Calculated properties

Q: What does rev-vdW-DF2 give for the band of the Si-O stretch of OH bonded to Si (mixed with the bend of OH bonded to Ge; motion of the slab's own bonds; 4 modes per cell) at the reacting site before the step Ge-O-H* + Hf(NMe2)4 → Ge-O-Hf(NMe2)3* + HNMe2 (earlier: GeCl4 binds at O-H and loses Cl as HCl, then H2O replaces the grafted group's Cl with OH, releasing HCl (three times)) on SiO<sub>2</sub>(101) (α-cristobalite, 4.9 single silanols/nm²) (1.6 nm² surface cell) (remark: not checked against measurements)?
A: The infrared intensity (per cell, field normal to the surface) is 250 km/mol.